First-principles data

Compound  Symmetry  System  Theory  Remark  Result
the aqueous cleavage of the Si-Si bond of SiH(SiH3)2-SiH3 (a cluster model of silicon) by water  -  2 further explicit waters, in pure water, direct path with no adduct  PBE0-D3(BJ)/SMD//B3LYP-D4  this method missed its lab check; the change with temperature is unreliable  log10(k_Eyring/s⁻¹) per bond at 80 °C in pure water -10.3; log10(k_Eyring/s⁻¹) per bond at 160 °C in pure water -7.5
aqueous-phase scission of the silicon–oxygen bond in Si(OH)F₂-OSiH₃ (a molecular model for SiO₂) by the OH⁻ ion  -  6 further explicit waters, etchant at 1 mol/L, associative path  ωB97M-V/SMD//B3LYP-D4  this method missed its lab check  electronic energy of the entrance-channel complex relative to the separated-reactant asymptote -103.4 kJ mol⁻¹; electronic energy of the first transition state (Si-O bond formation) relative to the separated reactants -68.3 kJ mol⁻¹; electronic energy of intermediate 1 (adduct) referenced to the infinitely separated reactants -67.2 kJ mol⁻¹; relative electronic energy of TS2 (3 H transfers, separated reactants as zero) -44.8 kJ mol⁻¹; electronic energy of the second intermediate (adduct) relative to the isolated reactants -138.3 kJ mol⁻¹; ΔEel of the Si–O bond-breaking transition state TS3 vs. separated reactants -70.2 kJ mol⁻¹
amorphous Ga2O3  -  O atom (bonded to 3 Ga; 2.86 Å from the defect) at an O vacancy (charge +2; the missing O was bonded to 3 Ga; nearest metals Ga at 2.4 Å, Ga at 2.5 Å, Ga at 2.7 Å, Ga at 3.1 Å and Ga at 3.7 Å)  HSE06 on r²SCAN geometries  such values missed their lab check; a learned potential made the glass; includes a lasting rearrangement of the glass  C_Q(¹⁷O) 6.26 MHz
a-SiO₂ (4.1 OH/nm²)  -  band of the Hf-N stretch of N bonded to two C and Hf (mixed with the rock of CH3 bonded to C; the higher in wavenumber of 2 such; one mode per cell) at the reacting site before the step O-H* + O-Hf(NEtMe)3* → (O)2Hf(NEtMe)2* + HNEtMe (earlier: Hf(NEtMe)4 binds at O-H and loses NEtMe as HNEtMe), 1.5 nm² cell  PBEsol  one small patch, and a learned potential made the glass  ⟨d⟩ of the stretching bonds 2.005 Å
Mo(CH3NCH2)(N(CH3)2) adsorbed on Si-terminated Mo3Si(110) precovered with 14.8 Si per nm²  -  1.35 nm² cell  rev-vdW-DF2  this method missed its lab check on clean surfaces; the surface itself rearranges; the layer has a lower arrangement that the search missed  formation energy (reference phases: Mo(s), CH₄(g), NH₃(g), H₂(g)) 3.05 eV; adsorption energy relative to that on the clean surface (positive = destabilized) 0.46 eV
In-Ga-Zn oxide (amorphous, 2:1:1 metal atomic ratio)  -  O atom (of a hydroxyl; neighbours In at 2.18 Å (which has 5 O), In at 2.30 Å (6 O), In at 2.31 Å (5 O); H at 0.973 Å; 0.97 Å from the defect) at an O vacancy holding two H (charge +2; as one H on metal and a hydroxyl; the missing O was bonded to 1 In, 2 Ga and 1 Zn; nearest metals Ga at 1.7 Å, Zn at 2.0 Å, In at 2.2 Å, Ga at 2.9 Å and In at 3.8 Å)  HSE06 ΔSCF on r²SCAN geometries  a learned potential made the glass; without the cell's charged background, about 0.2 eV higher per unit of positive charge  O 1s core-level binding energy shift relative to the O average in the defect-free film 1.61 eV
Ru  P6₃/mmc  Cu-C pair (Cu on Ru's site and interstitial C), 96-site supercell, 4.48 Å apart, sharing 1 host neighbour, C beside 6 Ru  r2SCAN  -  change in relaxation volume upon pair formation -0.2 Å³; largest shift in position of any host atom 0.12 Å; Cu Bader charge 0.06 e; closest Cu-Ru contact 2.58 Å; off-center displacement of Cu 0.05 Å; C Bader charge -0.83 e
reaction Co(Me-amd)2* → Co(Me-amd)* + Me-amd* on Co(0001)  -  Me-amd: N,N'-dimethylacetamidinate  RPBE//rev-vdW-DF2  -  TS energy vs. gas-phase reactant 0.81 eV
MoOCl₃* → MoCl₃* + O* on Mo(110) precovered with 10.7 H/nm²  -  1.12 nm² cell  RPBE//rev-vdW-DF2  -  TS energy vs. gas-phase reactant -1.80 eV; change in apparent activation energy relative to the clean surface, both measured from the gas phase 0.92 eV
ZrB₂  P6/mmm  Mn incorporated on the Zr sublattice  r2SCAN  not checked against measurements; may not be converged with the cell's size  dissolution energy of Mn with elemental bulk Mn and Zr as reference states 3.05 eV
H/Ge(111) at a coverage of one H on every top-layer Ge atom  -  etch step (*Ge)GeCl3 → *GeCl + GeCl2(g) (GeCl2 leaving), 1.25 nm² cell  r²SCAN+rVV10  this method missed its lab check on barriers  ΔE‡ 1.14 eV; Ea,rev (from adsorbed products) 0.54 eV; overall Ea (max. rise from any state to a later one, incl. desorption) 1.14 eV
AlN(101̄0) with adsorbed NH₂ (one per top Al) and H (one per top N)  -  reaction N-AlMe2* + NH2 → N-AlMe(NH2)* + Me (ligand's substitution by a radical; following N-H* + AlMe3 → N-AlMe2* + CH4; the grafted Al is bonded to one N and one NH2 of the surface), 0.93 nm² cell  HSE06-D3(BJ)//r²SCAN+rVV10  not checked against measurements  adsorption energy before reaction (negative if bound) -0.35 eV; energy of reaction between isolated reactants and isolated products -1.21 eV; ΔE_rxn from the separated reactants to the adsorbed products, prior to desorption -1.43 eV; desorption energy of the gas-phase product 0.22 eV
perovskite SrHfO₃ with 2 K on the Sr site and 1 O vacancy in 8 formula units  -  lowest arrangement found, stress-free, space group Pm, pseudocubic axes a ≤ b ≤ c, single domain at 0 K and fixed strain  LDA  not checked against measurements  εr along a between E = −1 and +1 MV/cm 27.6; induced polarization along the a axis at 1 MV/cm for the stiffer field polarity 2.32 μC cm⁻²; capacitive energy density at an a-axis electric field of 1 MV/cm with the stiffer polarity 1.16 J/cm³; P_ind at 1 MV/cm along the more polarizable of +a and −a 2.38 μC cm⁻²; energy-storage density W at E = 1 MV/cm (E ∥ a, softer sense) 1.20 J/cm³
gas-phase ligand exchange Cu(P(CH3)3)(acac) + AlCl3 → Cu(P(CH3)3)Cl + Al(acac)Cl2  -  acac: acetylacetonate  transition-state theory with Eckart tunneling on PW6B95-D3(BJ)//ωB97X-D3(BJ)  not checked against measurements; in ωB97M-V at 300 °C it's limited by collisions, so only an upper bound; a lower saddle may exist; overstated, as the saddle lies below the reactants  base-10 logarithm of the limiting high-pressure rate constant k∞ in cm³ molecule⁻¹ s⁻¹ at 100 °C -9.6; base-10 logarithm of the limiting high-pressure rate constant k∞ in cm³ molecule⁻¹ s⁻¹ at 200 °C -9.6; base-10 logarithm of the limiting high-pressure rate constant k∞ in cm³ molecule⁻¹ s⁻¹ at 300 °C -9.5; base-10 logarithm of the limiting high-pressure rate constant k∞ in cm³ molecule⁻¹ s⁻¹ at 400 °C -9.5
O monovacancy near the interface of ZnO(112̄0) capped with amorphous Al₂O₃  -  0.5 Å into the ZnO from interface 1, at a site bonded to 1 Al + 3 Zn  TASK  one site in one model; a metastable level in HSE06; the same calculation in HSE06 missed its lab check  +2/+1 CTL relative to the ZnO VBM 1.45 eV; +1/0 CTL relative to the ZnO VBM 0.94 eV
a free-standing (101) film of 8 cation layers cut from polar orthorhombic (Pca21) HfO2  -  polar axis c, with 3 HCl taken up on each face per 36 Å² cell  r²SCAN+rVV10  not checked against measurements; it may have no barrier to the lower form; only metastable  layer-averaged cation Bader charge (cation layer 7, numbered from the positive face of the polarisation) 2.68 e; layer-averaged cation Bader charge (cation layer 8, numbered from the positive face of the polarisation) 2.60 e
the aqueous half-reaction [TiOF4]²⁻ + H2O + H⁺ + e⁻ ⇌ [TiF4(OH)(H2O)]²⁻  -  -  PBE0-D3(BJ)/SMD//B3LYP-D4 with no outer waters  the same calculation in ωB97M-V/SMD missed its lab check; the method's mean absolute error on like measurements is 0.38 V  standard reduction potential vs. SHE -0.84 V
ScAl  Pm-3m  Na on Sc's site  PBEsol on r²SCAN geometries  not checked against measurements  dissolution energy of Na with elemental bulk Na and Sc as reference states 1.58 eV
HfZrO4  Pc  F on O's site next to W on Hf's site, polar orthorhombic phase, Hf and Zr in alternate (001) planes, charge 0, spin 3/2, on the O site with 2 Hf and 1 Zr at a mean 2.11 Å, about C1 symmetry  r²SCAN on HSE06 geometries  -  sum of F atomic spin populations 0.07 electrons; sum of Hf atomic spin populations 0.04 electrons; sum of O atomic spin populations 0.59 electrons; sum of W atomic spin populations 2.14 electrons; sum of Zr atomic spin populations 0.17 electrons
hydroxylated wurtzite ZnO(101̄0) with 3.0 singly coordinated (terminal) OH, 3.0 bridging OH and 3.0 H₂O per nm²  -  reaction O-H* + MgCp2 → O-Mg(C5H5)* + CpH (first ligand exchange), 1.34 nm² cell  rev-vdW-DF2//r²SCAN+rVV10  r2SCAN+rVV10 missed its lab check on barriers; a higher saddle may lie on the way; other bonds change too  activation barrier from the adsorbed state 0.40 eV; TS energy vs. separated reactants -0.73 eV; Ea,rev (from adsorbed products) 0.81 eV; effective energy barrier including the desorption step (largest climb from any state to any later state) 0.57 eV
gallium vacancy near the interface of Al₂SiO₅ with the (0001) surface of GaN  -  0.8 Å into the GaN from interface 1, the Ga face, (0001), of GaN against Al2SiO5, at a site bonded to 3 N + 1 O  HSE06  one site in one model; shallow levels aren't counted; the defect moves or rebonds away from this site; includes a wider rearrangement of the stack  most stable defect charge state with the Fermi energy at the valence-band maximum of GaN 4 e; most stable defect charge when the Fermi energy is at the bottom of the GaN conduction band -3 e
P63mc ZnO containing 1.2×10²¹ cm⁻³ of Ge_Zn substitutional defects (2.78% of Zn sites)  -  periodic array of neutral dopants, at the undoped r2SCAN lattice, site symmetry 3m, no spin-orbit coupling  HSE06 on r²SCAN geometries  this method missed its lab check; another form is close in energy, and other methods may prefer it; the Fermi level is uncertain  Fermi level relative to the valence band maximum 3.903 eV; increase in the optical absorption threshold energy 1.613 eV
InAs(110) (clean surface)  -  surface In atom (bonded to 3 As, and to C of the adsorbate; 0.1 Å below the adsorbate-free surface's top heavy atom) beside the adsorbed product of the step AlMe3 → AlMe2* + Me*, coverage 0.64 per nm²  PBEsol ΔSCF on r²SCAN+rVV10 geometries  its lab check passed, but had no case like this; its calibration, in a metal, may not carry over; the product may have lower forms  In 3d5/2 binding energy (referenced to the vacuum level of the adsorbate-free surface, calibrated to one measured line) 448.69 eV
InGaZnO4  P2/m  Li on Zn's site next to Li on Zn's site, with its cations ordered, net spin 1 μB at charge -1 and 0 μB at charge -2  HISS  the pair isn't bound at some charges; the carrier changes its orbital on the way; from an extrapolated curve; such barriers missed their lab check, and real ones can be far lower  classical hole trapping barrier from configuration-coordinate potential energy curves, defect charge -2 before capture 0.00 eV
Ir(CH2CHCHCH2)Cp adsorbed on Ir(111) precovered with 5.6 NH per nm²  -  1.61 nm² cell  rev-vdW-DF2  this method missed its lab check on clean surfaces; the layer has a lower arrangement that the search missed; the search may have missed a lower arrangement of the layer  formation energy (against Ir(CH2CHCHCH2)Cp(g)) -0.89 eV
TiN(111)/monoclinic HfO₂(001)/TiN(111) capacitor  -  Ti atom (bonded to 4 N at 2.05 to 2.11 Å and 1 O at 2.23 Å; bonded to the added N; in the electrode's outer plane) at interstitial N (1.4 Å outside the electrode's outer plane) in a stack  r2SCAN  one small model of the interface  Ti Bader charge (ground state) 1.57 e
IrAl  Pm-3m  Nb on Ir's site  PBEsol on r²SCAN geometries  not checked against measurements  dissolution energy of Nb with elemental bulk Nb and Ir as reference states 2.14 eV
bare Cu(110)  -  ordered monolayer of the thiol C12H26S (R-SH → RS* + ½ H2, R = dodecyl), 4.46 molecules per nm², 2 per cell  optB88-vdW on rev-vdW-DF2 geometries  not checked against measurements; without the metal adatoms that real thiolates bind; a thicker slab binds a little more weakly  reaction energy per molecule relative to the uncoated surface and gas-phase molecules (negative = favorable) -2.81 eV
amorphous In-Ga-O with In:Ga = 2:1  -  O atom (bonded to 4 In at 2.08 to 2.37 Å), defect-free, quenched sample 4  LAK on r²SCAN geometries  such values missed their lab check; a learned potential made the glass  C_Q(¹⁷O) 2.07 MHz
In-Ga-Zn oxide (amorphous, 1:2:1 metal atomic ratio)  -  O atom (bonded to 2 In, 1 Ga and 1 Zn; 3.45 Å from the defect) at interstitial H (charge +1; as a hydroxyl; nearest metals Ga at 2.4 Å, Zn at 2.6 Å, Ga at 2.7 Å, Ga at 3.3 Å and In at 3.4 Å)  LAK on r²SCAN geometries  such values missed their lab check; a learned potential made the glass  C_Q(¹⁷O) 4.41 MHz
amorphous In-Ga-O with In:Ga = 1:5  -  O atom (bonded to 3 Ga at 1.84 to 1.95 Å), defect-free, quenched sample 6  r²SCAN with semicore states  such values missed their lab check; a learned potential made the glass  C_Q(¹⁷O) 5.48 MHz
SiH₄ on Si-terminated NiSi₂(111) with 7.8 preadsorbed CO per nm²  -  1.15 nm² cell  rev-vdW-DF2  the surface itself rearranges; the layer rearranges into a lower form than its reference; an adsorbed state may be short-lived; the layer has a lower arrangement that the search missed; the layer is metastable  longest silicon-hydrogen bond length in the adsorbate 1.50 Å